Computed values

compound & space group & case & functional & remark & result \\
\hline
ordered In$_{0.5}$Al$_{0.5}$BN$_2$ & #156 & - & MACE-MPA-0 (machine-learned potential) & without LO-TO splitting & highest optical phonon frequency at Γ 1091 cm-1 \\
WZnO2 & R-3m & - & r²SCAN & - & volume per atom 12 Å3/atom \\
Fe$_6$GaTl & #123 & under biaxial strain of +1.5% in the (001) plane & PBEsol & - & net magnetization 1.7 μ_B/atom \\
WMo4 & C2/m & - & GAM & - & D(E) averaged from about 0.2 eV below to about 0.2 eV above E$_F$ 0.564 states/eV per atom \\
CoGaU & #189 & under biaxial strain of +2.4% in the (0001) plane & PBEsol & - & volume per atom 16 Å3/atom \\
ordered Hf$_{1.5}$Zr$_{0.5}$C & #12 & - & OFR2 & - & D(E) averaged from about 0.4 eV below to about 0.4 eV above E$_F$ 0.552 states/eV per atom \\
AlLiS$_2$ & #122 & - & LDA & - & bulk modulus K 53 GPa \\
CoCu & #51 & - & PBEsol & - & volume per atom 11 Å3/atom \\
Cs2Rh2NiS4 & Cm & - & HSE06 & - & calculated electronic band gap 0.5 eV \\
C$_2$H$_6$N$_{10}$O$_2$ & #2 & +2% (001) biaxial strain, out-of-plane dimension fixed & optB86b-vdW & doubtful & conduction-band effective mass 4.03 m_e \\
RbRhS$_2$ & #160 & - & PBEsol & doubtful & static ε$_r$ 12 \\
AgSc$_2$ & #139 & - & PBEsol & - & D(E) averaged from about 0.2 eV below to about 0.2 eV above E$_F$ 1.907 states/eV per atom; average electron speed at the Fermi level 1.941 10⁵ m/s \\